First-principles data

## gaseous AsCl2(hmds), name: (bis(trimethylsilyl)amino)dichloroarsine
ωB97X-D3(BJ) results
arsenic–chlorine distance (centre to ligand): 2.195 Å
As–N separation: 1.796 Å
Cl-As-Cl bond angle: 97 °
smallest ∠(Cl–As–N): 101 °
widest Cl–As–N angle: 102 °